Calculated properties

Task: estimate the r2SCAN+rVV10 result for a Ti atom (bonded to 4 Br, and to N of the surface) of intact adsorbed TiBr4 on clean TiN(100) (θ = 0.86 nm⁻²).
Answer: Ti–Br bond length 2.54 angstrom, Ti–N(surf) bond length 1.97 angstrom and vertical position with respect to the top non-H surface atom prior to adsorption 2.1 angstrom